## Pb2SiO4 [Pnma]
DFT-PBEsol results
mean electron effective mass: 0.87 electron masses